| Compound | System | Functional | Remark | Result |
|---|---|---|---|---|
| Si(100)-(2×1) surface with every surface dimer terminated by one H per atom | etch step (*O)(*Si)(*SiH)SiF + HF(g) → (*O)(*SiH)SiF2 + *SiH (HF breaking the Si-Si back bond; O inserted in one of its back bonds), surface unit cell of 1.18 nm² | HSE06-D3(BJ)//r2SCAN+rVV10 | r2SCAN+rVV10 missed its lab check on barriers | activation barrier (from the adsorbed state) 1.73 eV; transition-state energy (relative to the separated reactants) 1.38 eV; reverse barrier 2.69 eV |
| InP | In vacancy (V_{In}), charge -2, spin 1/2, about C3v symmetry, nucleus: P with 3 In at 2.51 to 2.53 Å, 4.0 Å from the atom with the most spin, mean of 3 alike | HSE06 | the isotropic part lacks core polarization | isotropic ³¹P hyperfine coupling a 41.2 MHz; axial ³¹P hyperfine coupling b (A∥ = a + 2b) 5.08 MHz |
| detachment of the N,N'-dimethylacetamidinate ligand from Al(Me-amd)Cl* to form AlCl* + Me-amd* on NiAl(110) with a mixed Al–Ni top layer | Me-amd: N,N'-dimethylacetamidinate | rev-vdW-DF2 | this method missed its lab check; no saddle was found on the path; the top lies below the separated reactants or products | energy of the proposed path's top above the adsorbed reactant 0.51 eV |
| unimolecular gas-phase decomposition of Al(GeH3)Cl2 to AlCl2 + GeH3 | - | B2GP-PLYP-D3(BJ)//ωB97X-D3(BJ) | not checked against measurements | bond dissociation energy at 0 K 2.96 eV |